First-principles data

## ferroelectric orthorhombic HfO2, H–H defect pair (H(i)–H(i)), C1-symmetric defect with net charge -2
RPBE at r²SCAN's lattice results
bond length H-Hf (the shortest at the defect, 96-site cell, one k-point): 1.904 Å
mean distance from H to 2 Hf neighbours (for the defect's H with the longer distance to its nearest Hf, 96-site cell, one k-point): 1.978 Å